Formula; Symmetry; Method; Formation energy per atom [eV/atom]
ordered SbTe0.5S2.5; P2_1/m; r2SCAN+rVV10; -0.15
Bi7InO72V24; C2; r2SCAN; -2.27
MnSnTeO6; P321; r2SCAN; -1.58
Y2MoO6; P212121; r2SCAN; -3.17
Ga6Y; P4/nbm; r2SCAN; -0.35
GaLiOSc2; P4/mmm; r2SCAN; -1.66
Hf5ZrN6; P63/mcm; r2SCAN; -1.92
As8Te3; R-3m; r2SCAN+D4; 0.05
TbMgSb; P4/nmm; r2SCAN+rVV10; -0.79
Bi3SbSe6; R3m; HSE06+D3; -0.38
LiAg40Au15; P1; r2SCAN; -0.06
CaPd7; Fm-3m; r2SCAN; -0.28
Ga24ZrSi7C8N24; Cm; r2SCANh; -0.60
YCu2; Imma; r2SCAN; -0.25
BiRhTe; P2_13; r2SCAN+rVV10; -0.43
CaTeO4; Pbcn; r2SCAN; -1.96